First-principles data

* LuBaO$_2$Cl (space group Pnma): r2SCAN meta-GGA V/N 19.4 Å³ per atom
* (C$_2$H$_5$N$_2$S$_2$)(SCN) (space group P1): r2SCAN+D4 calculated band gap 2.31 eV
* sodium cobalt aluminum hydride NaCoAlH$_5$ (space group P4/nmm): r2SCAN meta-GGA formation energy -0.18 eV/atom
* Ag2LaLuS4 (space group P21): r2SCAN meta-GGA formation energy -1.53 eV/atom